Task: estimate the binary-encounter-Bethe (BEB) theory on G0W0 levels//ωB97X-D3(BJ) result for gaseous PbCl3 (name: lead trichloride) (remark: not checked against measurements; too low, as an outer core shell is left out).
Answer: ionization rate constant K_iz for Maxwellian electrons at T_e = 2 eV 3.1e-16 m³/s, ionization rate constant K_iz for Maxwellian electrons at T_e = 3 eV 3e-15 m³/s, ionization rate constant K_iz for Maxwellian electrons at T_e = 5 eV 2.1e-14 m³/s and ionization rate constant K_iz for Maxwellian electrons at T_e = 10 eV 1.1e-13 m³/s